{"compound": "siderite (FeCO₃)", "space_group": "R3̄c", "system": "(0001) in-plane biaxial strain of +1.6%, no out-of-plane cell relaxation", "method": "SevenNet-l3i5 (machine-learned potential)", "E(ε) − E(0) [meV atom⁻¹]": 4.637, "average in-plane stress (tensile positive) [GPa]": 4.383}
{"compound": "ordered SnTe₀.₅S₀.₅", "space_group": "P4/mmm", "method": "PBE", "G_Hill [GPa]": 26.99, "Hill Young's modulus E_H [GPa]": 67.47, "C11 [GPa]": 80.96, "C12 [GPa]": 46.27, "C13 [GPa]": 8.41, "C33 [GPa]": 117.0}
{"compound": "Zn2STe", "space_group": "P-4m2", "method": "PBE", "remark": "doubtful", "static k value": 11.5}
{"compound": "ordered In₀.₆Ga₀.₂Al₀.₂Sb", "space_group": "Cm", "method": "SCAN", "remark": "doubtful: it includes the strain energy of another functional's geometry", "formation energy [eV per atom]": -0.17}
{"compound": "Sc4Se3S", "space_group": "Pm-3m", "method": "PET-OMat-S (machine-learned potential)", "G_Hill [GPa]": 31.66, "Hill Young's modulus E_H [GPa]": 84.16, "C11 [GPa]": 185.9, "C12 [GPa]": 30.13, "C44 [GPa]": 15.53}
{"compound": "MnGeN₂", "space_group": "P3m1", "system": "+2% biaxial strain parallel to (0001)", "method": "HSEsol", "remark": "not the ground state", "net magnetic moment μ [μB/atom]": 1.22}
{"compound": "CrPI", "space_group": "P-6m2", "method": "optB88-vdW", "mean density of states in a window of roughly ±0.2 eV centred on E_F [states/eV per atom]": 0.719, "spin polarization ratio near the Fermi energy [%]": 97.77, "largest local spin magnetic moment μ_spin [Bohr magnetons]": 4.002}
{"compound": "Zn₂Si₂C₃", "space_group": "R3m", "method": "SevenNet-l3i5 (machine-learned potential)", "remark": "without LO-TO splitting", "highest optical phonon frequency at Γ [1/cm]": 830}